{"formula": "cesium europium zinc telluride CsEuZnTe3", "sg": "Cmcm", "xc": "r2SCAN+rVV10", "magnitude of the Zn quadrupole coupling constant [MHz]": 8.17, "highest pure quadrupole resonance frequency of zinc [MHz]": 2.39}
{"formula": "K2Sc2TeS6", "sg": "C2/m", "xc": "r2SCAN+rVV10 shifted to the HSE06 gap", "n(589 nm, E ⊥ ab)": 2.52, "na(589 nm)": 3.03, "refractive index for 589 nm light polarised parallel to the b-axis": 3.04}
{"formula": "Fe3(P2O7)2", "sg": "P1", "xc": "r2SCAN+U", "number of 3d electrons per iron atom in filled states": 5.8, "barycentre of the filled part of the Fe 3d band referenced to the valence band edge Ev [eV]": -6.08, "number of 3p electrons per phosphorus atom in filled states": 1.0, "barycentre of the filled part of the P 3p band referenced to the valence band edge Ev [eV]": -6.94, "number of 2p electrons per oxygen atom in filled states": 5.0, "barycentre of the filled part of the O 2p band referenced to the valence band edge Ev [eV]": -4.66}
{"formula": "yttrium nickel phosphide Y2Ni3P4", "sg": "P-4m2", "xc": "r2SCAN", "electronic density of states at the Fermi level N(EF) [per eV per atom]": 0.31}